trigonal Al2MgH8 (P-3m1, No. 164), two-dimensional crystal, 1 monolayer | PBE+D3(BJ) | cleavage energy: 0.4 J/m^2
hexagonal WS2 (P6_3/mmc, No. 194), two-dimensional crystal, 2-layer-thick film | PBE+D3(BJ) | cleavage energy: 0.6 J/m^2